When cyclo[C(CHCH₂)CHCHCHCHCH](ads) on Ru(10-11) is calculated with optB88-vdW//rev-vdW-DF2 (remark: the same calculation in rev-vdW-DF2 missed its lab check), the E_ad (negative = bound) is -3.76 eV and the reaction energy of formation from gaseous CH₄ and gaseous H₂ is 5.03 eV.
When the gas-phase dissociative electron attachment e⁻ + MoO2Cl2(OMe2) → MoO2Cl(OMe2) + Cl⁻ is calculated with ωB97M-V//ωB97X-D3(BJ) (remark: not checked against measurements), the E_th (thermochemical, 0 K) is -0.21 eV.